r2SCAN meta-GGA gives one impact of a neutral 50 eV Kr atom on fluorinated monoclinic HfO$_2$(-111) surface with 18.3 F atoms per nm² (incident along the surface normal, on a trajectory passing 1.14 Å from the F atom 1.0 Å above the top and 1.30 Å from the Hf atom 0.5 Å below the top, substrate at 0 K, at the moment of maximum force on the projectile) (remark: not checked against measurements; one trajectory, not a mean) an E$_{pot}$ relative to the resting slab plus the isolated projectile of 20.73 eV.
HSE06 + transition-state theory with r2SCAN prefactors predicts that H interstitial in an amorphous In-Sn mixed oxide (In:Sn = 5:1 by moles of metal) (155-atom model no. 6) (remark: a learned potential made the glass; the activation energy is too high, to judge by measurements on In-Ga-Zn oxides) has a log D (base 10, D in cm²/s) for the +1 charge state at 100 °C of -17.1, a log D (base 10, D in cm²/s) for the +1 charge state at 200 °C of -13.7, a log D (base 10, D in cm²/s) for the +1 charge state at 300 °C of -11.5 and a log D (base 10, D in cm²/s) for the +1 charge state at 400 °C of -10.0.
r2SCAN meta-GGA predicts that a Ga atom (with a share of the trapped electrons; neighbours O at 1.90, 1.91 and 2.09 Å; nearest metal Zn at 2.52 Å; 1.62 Å from the defect) at an O vacancy (charge 0; the missing O was bonded to 2 Ga and 1 Zn; nearest metals Zn at 1.5 Å, Ga at 1.6 Å, Ga at 2.5 Å, Zn at 3.0 Å and Ga at 3.3 Å) in amorphous oxide of Ga and Zn in the atomic ratio 1:1 (remark: not checked against measurements; a learned potential made the glass; with the core hole its sign may differ) has an initial-state Ga 1s core-level shift (CLS) from the mean Ga binding energy in the defect-free film of 0.22 eV and a Ga 1s BE shift (initial state only, same atom, defective minus pristine) of -0.39 eV.
r2SCAN meta-GGA gives an In vacancy near the interface of Al2O3 on In0.5Ga0.5As(110) (7.0 Å into the In0.5Ga0.5As from interface 2, the lower (110) face of In0.5Ga0.5As against Al2O3, at a site bonded to 4 As, Fermi level at the VBM of In0.5Ga0.5As, against tetragonal In) (remark: one site in one model; the defect moves or rebonds away from this site; not checked against measurements) a formation energy of the +3 charge state of 3.50 eV, a formation energy of the +2 charge state of 3.62 eV and a formation energy of the +1 charge state of 3.17 eV.
r2SCAN with semicore states gives an O atom (bonded to 1 In and 3 Zn at 1.96 to 2.23 Å) in amorphous In-Zn oxide (In:Zn = 1:5) (defect-free, quenched sample 3) (remark: such values missed their lab check; a learned potential made the glass) a ¹⁷O quadrupolar coupling constant C_Q of -2.81 MHz.
RPBE//rev-vdW-DF2 gives the reaction Si2H6* + Cl* → SiH3SiH2* + HCl* on Ru(0001) precovered with 5.9 Cl per nm² (1.02 nm² cell) (remark: an adsorbate has partly split; the barrier may be too high, as the path starts above the reactants' lowest state; a lower path, on which other bonds change too, may exist; the barrier may be too low, as DFT didn't follow the whole path) a reverse barrier height, E$_b$,rev, from products at infinite separation on the surface of 1.57 eV.
ωB97X-D3(BJ) predicts that gaseous Te(NH2)(OtBu)⁻ (doublet, anion of: amido(tert-butoxo)tellurium) has a Hirshfeld partial charge on tellurium of -0.12 e, a Hirshfeld charge of the amido ligand of -0.30 e, a Hirshfeld charge on the tert-butoxide ligand of -0.57 e, a Te Hirshfeld spin population of 0.66, a net spin population on the amido moiety in the Hirshfeld scheme of 0.19 and a Hirshfeld ρ$_{spin}$(OtBu) of 0.15.
r2SCAN+rVV10 predicts that the reaction Si-O + CH3OH → Si-OCH3 + H-O of one molecule with one Si-O bond in Si$_{28}$B$_6$P$_4$O$_{75}$ model of BPSG with three B and two P for every 14 Si (in the activated complex for reaction at Si in 4-fold O coordination, cleaving a typical 1.62 Å bond to O that links 2 Si at an angle of 143°) (remark: the glass is a bond-switching model) has a Bader atomic charge Q of the attacked silicon centre of 3.26 e, a net atomic charge of the leaving O from Bader analysis of -1.53 e, a partial charge (Bader) on the molecule's O of -1.34 e and a net Bader charge on the transferring H of 0.65 e.
HSE06 on r2SCAN geometries gives an O atom (neighbours In at 2.10 Å (which has 5 O), In at 2.18 Å (5 O), In at 2.19 Å (3 O), In at 2.29 Å (5 O); 2.51 Å from the defect) at an O vacancy holding two H (charge 0; as two H on metals; the missing O was bonded to 4 In; nearest metals In at 2.1 Å, In at 2.2 Å, In at 2.4 Å, In at 2.9 Å and In at 3.9 Å) in am-In$_2$O$_3$ (remark: such values missed their lab check; a learned potential made the glass) a ¹⁷O quadrupolar coupling constant C_Q of 1.71 MHz and a quadrupolar asymmetry parameter η$_Q$ of 0.61.
harmonic transition-state theory on RPBE//rev-vdW-DF2 gives Si$_3$H$_8$* → SiH$_3$SiH$_2$* + SiH$_3$* on C54-TiSi$_2$(111) (Si-terminated) with 10.3 CH$_3$/nm² preadsorbed (1.36 nm² surface supercell) (remark: the surface itself rearranges; it may split as it lands; the layer has a lower arrangement that the search missed; may include a further rebuilding of the surface; only an estimate, as no saddle converged; the reactant is unbound in this method, so this means little) a log10 of the rate constant of the forward reaction in s⁻¹ at 200 °C of -21.7, a log10 of the rate constant of the forward reaction in s⁻¹ at 300 °C of -15.6 and a log10 of the rate constant of the forward reaction in s⁻¹ at 400 °C of -11.3.
ωB97M-V/SMD//B3LYP-D4 gives the aqueous oxidation of the Si-Si bond of Si(OH)3-SiH2PH2 (a cluster model of phosphorus-doped silicon) by HO2⁻ (explicit solvation by 3 extra waters, 1 molar etchant, oxidation in more than one elementary step) (remark: this method missed its lab check) a reactant-complex free energy at 25 °C, referenced to the free reactants of -17.0 kJ/mol, a G$_{rel}$ of the 1st TS (forming Si–O bond, 25 °C, zero at separated reactants) of 19.5 kJ/mol, a free energy ΔG of the reaction intermediate referenced to infinitely separated reactants (adduct, 25 °C) of -0.6 kJ/mol, a G$_{rel}$ of TS2 (Si–O formation + Si–Si scission + O–O scission + H transfer, 25 °C, zero at isolated reactants) of 26.6 kJ/mol and a ΔG of the product complex vs. separated reactants (25 °C) of -561.3 kJ/mol.
HSE06 ΔSCF predicts that an O atom (bonded to 2 Si at 1.61 to 1.65 Å with an angle of 148°; 2.2 Å from the defect's centre; 1.1 Å into the amorphous SiO2 from the Si/SiO2 interface at the channel's upper face) at an O vacancy (charge 0; 0.1 Å into the amorphous SiO2 from the Si/SiO2 interface at the channel's upper face) in a stack of Hf0.5Zr0.5O2/SiO2 on Si(001) (remark: atoms' shifts narrowly missed their lab check; one small model of the interface) has an O 1s binding energy shift with respect to the average peak position within the amorphous SiO$_2$ on top of the channel without the defect of -0.62 eV.
TASK gives a vacant O site near the amorphous Al$_2$O$_3$/monolayer WSe$_2$ interface (within a-Al$_2$O$_3$, 1.7 Å beyond interface 1, first shell of 3 Al) (remark: one site in one model; not converged with the cell's size; a lower structure may be missing; the same calculation in HSE06 missed its lab check) a spacing of the (q/q−1) and (q+1/q) charge transition levels, U_eff = ε(q/q−1) − ε(q+1/q), at q = +1 of 0.26 eV.
HSE06 hybrid DFT gives the point defect Rh$_{\mathrm{Pb}}$ in lead zirconium titanium oxide Pb$_2$ZrTiO$_6$ (space group R3m) (at the 3a Wyckoff position with 9 O nearest neighbours, average distance 2.77 Å) a Rh–O nearest-neighbour bond length for charge +4 of 1.86 Å, a magnitude of the Rh displacement from its lattice site for defect charge +4 of 1.64 Å, a Rh–O nearest-neighbour bond length for charge +3 of 1.83 Å, a magnitude of the Rh displacement from its lattice site for defect charge +3 of 1.91 Å, a Rh–O nearest-neighbour bond length for charge +2 of 1.90 Å and a magnitude of the Rh displacement from its lattice site for defect charge +2 of 1.21 Å.
rev-vdW-DF2 gives the reaction CH3CHC* → CH2CHC* + H* on Mo/Si-terminated tetragonal MoSi2(110) (remark: not checked against measurements) a ΔE$_r$ (each adsorbed species calculated separately) of 0.14 eV.
ωB97M-V/SMD//B3LYP-D4 predicts that the aqueous cleavage of the Si-O bond of Si(OSiH3)(OH)2-OH (a cluster model of SiO2) by HF2⁻ with NH4⁺ (3 further explicit waters, etchant at 1 mol/L, its parts already together, associative path) (remark: this method missed its lab check) has a ΔG of the product complex vs. separated reactants (25 °C) of 9.5 kJ/mol.